When Cu3Sb2 (#129) is calculated with r2SCAN+rVV10, the volume is 17.9 Å³/atom.

When Sr5As2S2 (#12) is calculated with DFT-r2SCAN, the formation energy is -1.72 eV/atom.

We ran DFT-r2SCAN on Hf2Mo2N (Pmmm) and found that its net magnetic moment is 0.00 μB/atom.

We ran r2SCAN+U on ordered In1.5Al0.5O3 (#148) (no spin) and found that its calculated least direct gap is 2.51 eV.

When YAu3P2 (Cm) is calculated with r2SCAN+rVV10, the formation energy is -0.54 eV/atom.

When Sn2Si (#2) is calculated with DFT-r2SCAN, the net magnetic moment is 0.00 μB/atom.

When Mg3GaN3 (#10) is calculated with DFT-r2SCAN, the shear modulus is 80 GPa and the Young's modulus is 201 GPa.

We ran DFT-r2SCAN on GdIrO3 (#44) and found that its density is 10.20 g/cm³, its energy above competing phases is 167 meV/atom, its cohesive energy is 6.08 eV/atom and its states at Fermi level is 0.18 per eV per atom.

We ran DFT-r2SCAN on SrO (#129) and found that its formation energy is -2.69 eV/atom. Measurements on SrO (NaCl type, Fm-3m) find a formation enthalpy of -141.1 kcal/mol.

When Hg4SiO4 (#2) is calculated with r2SCAN+rVV10, the density is 9.62 g/cm³, the energy above competing phases is 20 meV/atom and the cohesive energy is 3.36 eV/atom.

When ordered InAs0.2P0.8 (#123) is calculated with r2SCAN+rVV10, the net magnetic moment is 0.00 μB/atom.

We ran DFT-r2SCAN on LiTaIrAl (F-43m) and found that its formation energy is -0.75 eV/atom.

When Li4Ca18Ni5Pd9N9 (#47) is calculated with DFT-r2SCAN, the net magnetic moment is 0.00 μB/atom.

We ran DFT-r2SCAN on Cu12ZrV4Se16 (#217) and found that its net magnetic moment is 0.12 μB/atom.

When Sr3MgGeP4 (C2) is calculated with DFT-r2SCAN, the formation energy is -1.02 eV/atom.

When GaNb3N6 (#38) is calculated with DFT-r2SCAN, the density is 5.48 g/cm³, the energy above competing phases is 213 meV/atom and the cohesive energy is 5.86 eV/atom.

We ran r2SCAN+rVV10 on LiZn2FeTe4 (#121) and found that its net magnetic moment is 0.00 μB/atom.

When Cu2TaAl (#129) is calculated with DFT-r2SCAN, the net magnetic moment is 0.00 μB/atom.

We ran derived from G0W0@HSE06 on B3NO6 (#1) and found that its widening of HSE06's gap by G0W0 is 2.94 eV.

When TiNbWAu (P4/nmm) is calculated with DFT-r2SCAN, the formation energy is -0.17 eV/atom.

We ran r2SCAN+DMFT at 600 K on MgMn2F6 (#136) (double counting: following, bands: r2scan, kelvin: 600) and found that its magnetic ions' share of the states at the poorer edge of the gap by DMFT, taken as 0 if there is no gap or a wide band sets it is 87 %.

When NbO2F (#9) (no spin) is calculated with r2SCAN+U+rVV10, the density is 4.31 g/cm³. When NbO2F (Pm-3m) is measured, the density is 4 g/cm³.

When NaCuTe (F-43m) (temperature: 300) is calculated with Boltzmann equation in r2SCAN+rVV10, the mean lattice thermal conductivity at 300 K by the Boltzmann equation in r2SCAN is 0.86 W/(m K), the lattice thermal conductivity in its worst direction at 300 K by the Boltzmann equation in r2SCAN is 0.86 W/(m K), the ratio of the best direction's lattice thermal conductivity to the worst's at 300 K by the Boltzmann equation in r2SCAN is 1.00, the mean width of the phonons, as a share of their frequency, at 300 K by the Boltzmann equation in r2SCAN is 6.40 % and the share of the lattice thermal conductivity that is tunnelling between modes at 300 K by the Boltzmann equation in r2SCAN is 10.00 %.

We ran r2SCAN+U on Mn2MoF7 (#4) and found that its calculated least direct gap is 4.13 eV and its calculated band gap with spin-orbit coupling is 4.08 eV.